Computed values

| formula | system | functional | remark | average length of the stretching bonds [Å] |
|---|---|---|---|---|
| alpha-cristobalite SiO2 (101) surface carrying 4.9 × 10¹⁴ single silanols/cm² | band of the antisymmetric Si-O stretch of O bonded to two Si (one mode per cell) at the reacting site after the step Si-O-H* + HfCl4 → Si-O-HfCl3* + HCl (earlier: SiCl4 binds at O-H and loses Cl as HCl, then H2O replaces the grafted group's Cl with OH, releasing HCl (three times)), 1.6 nm² cell | PBEsol | the product may have lower forms | 1.614 |